At the DFT-r2SCAN level, bulk diffusion of Au in Ir (remark: this method missed its lab check) shows a relative stability of substitutional Au (energy above the lowest-energy Au state there) of 0.00 eV and a ΔE(Au_Ir–V_Ir) vs. the lowest-energy Au configuration there of 1.33 eV.